Simulation summary

compound  system  functional  remark  result
substitutional Co on Al sites at the RuAl(110)/TaN(0001) interface (WC-type TaN, Ta-terminated)  Al-site substitutional solute 3.2 Å off the interface plane, 1 solute per 1.51 nm², 6:10 surface-cell ratio, 24.7° in-plane rotation, TaN under 1.6% and -0.5% strain  DFT (r2SCAN)  not checked against measurements; an idealized interface, with no sites tried inside the TaN  segregation energy from a substitutional site in bulk RuAl (negative if bound) -0.11 eV
Cr substituting for Al at the Σ3 (111)[1-10] symmetric tilt grain boundary in CsCl-type RuAl  one solute atom per 0.62 nm²  RPBE  not checked against measurements  segregation energy from a substitutional site in bulk RuAl (negative if bound) (most stable site) 0.03 eV
RuAl(110)/SiO2(0001) coincidence interface (α-quartz, O-terminated), Mn on Ru site  Ru-site substitutional solute 2.4 Å off the interface plane, 1 solute per 1.26 nm², 10:6 surface-cell ratio, 0° in-plane rotation, SiO2 under 1.1% and -1% strain  DFT (r2SCAN)  not checked against measurements; an idealized interface, with no sites tried inside the SiO2; the partner has distorted; the host has moments that may be an artifact; the interface was relaxed in a higher electronic state  segregation energy from a substitutional site in bulk RuAl (negative if bound) -0.87 eV